Computed values

## MgPt2Zn (P4/mmm)
DFT-r2SCAN results
nearest neighbours (Mg–Pt): 2.70 Å
nearest neighbours (Pt–Zn): 2.70 Å